{"formula": "CaPbSn2Te3S", "sg": "C2/m", "xc": "MACE-MPA-0 (machine-learned potential)", "heat of formation [eV per atom]": -0.7}
{"formula": "Sc8Al3InSe4", "sg": "R-3m", "xc": "SevenNet-l3i5 (machine-learned potential)", "heat of formation [eV per atom]": -0.9}